crystal; symmetry; method; result
trigonal SnHfSSe3; P3m1, no. 156; PBE+D3(BJ); "density 6.426 g cm⁻³; mean nearest-neighbour (NN) spacing 2.650 Å; a-axis length 3.742 Å; unit cell dimension c 12.07 Å; average distance from the Hf site to its 6 nearest neighbors 2.620 Å"
monoclinic As2Sb2SeTe5; Cm, no. 8; PBE+D3(BJ); "density 6.541 g cm⁻³; mean nearest-neighbour (NN) spacing 2.754 Å; a-axis length 14.70 Å; unit cell dimension b 4.093 Å; unit cell dimension c 9.408 Å; ∠(a, c) of the conventional cell 95.07 deg"